Simulation summary

WTiC2 (P-6m2, no. 187), point defect Ti_W (q = 0), 32-atom simulation cell by r2SCAN+SOC -> density of states within about 0.4 eV of the Fermi level 0.348 states/eV per atom
MoReS4 (Pmma), sheet, 2 layers by vdW-DF2 -> cleavage energy 0.38 J/m2
Li4AlTaO6 (Amm2, no. 38), (010) slab, 10.3 Å thin film by PBEsol -> electron affinity 1.89 eV
CaMn2Sb2 (P-3m1, no. 164), point defect Pb_Sb, 1 in every 12 substituted by PBEsol (remark: doubtful: it includes the strain energy of another functional's geometry) -> substitution energy 1.32 eV
rutile rhodium(IV) oxide, (110) slab, 9.5 Å thin film by r²SCAN -> computed band gap 0.00 eV
AlInSc2O6 (Cm, no. 8) by PBEsol -> density 4.906 g/cm³, mean distance to the nearest neighbour 1.983 Å, lattice constant a 12.04 Å, lattice constant b 3.110 Å, lattice constant c 6.384 Å, β of the conventional cell 111.8 °
NbMo (Pm-3m, no. 221), (110) slab, 6.8 Å thin film by PBE -> mean distance to the nearest neighbour 2.748 Å, distance between the film's outermost nuclei 4.473 Å, shortest distance between two atoms 2.739 Å
HfZr2AlC4 (Pmmm, no. 47) by r²SCAN -> energy of formation -0.60 eV/atom
CsRbTeBr6 (F-43m, no. 216), point defect V_Rb (q = 0), relative to the pure elements, supercell of 36 atoms by SevenNet-l3i5+D3(BJ) (machine-learned potential) -> defect formation energy 3.90 eV
dibarium nitride (Ba2N) (R-3m, no. 166) by PBEsol -> density of states within about 0.2 eV of the Fermi level 0.665 states/eV per atom, mean Fermi velocity 2.784 10⁵ m/s
Sc3InN4 (Pmmm, no. 47) by PBE -> volume 12.0 Å³/atom
Sn4S4Te3Se, 2D sheet by PBEsol -> energy of formation -0.22 eV/atom